MnCr2V [I4/mmm] by hybrid DFT (HSE06) => computed bandgap 0.0 eV
Mn3Ge2 (10-11) surface [R-3m], 4.2 Å thick by DFT (r2SCAN) => average DOS within approximately ±0.2 eV of the Fermi level 0.493 states/eV per atom, spin polarisation near the Fermi level -9.58 %, largest local spin magnetic moment μ_spin 4.150 μB
ordered Hf0.5Zr0.5Se1.5Te0.5 [Pm] by r2SCAN+D3(BJ) => lattice parameter a 6.581 Å, cell parameter along the b axis 3.813 Å, lattice parameter c 12.74 Å
GaZnIr (10-10) surface [P-62m], 20.5 Å thick by r2SCAN+SOC => average DOS within approximately ±0.2 eV of the Fermi level 0.382 states/eV per atom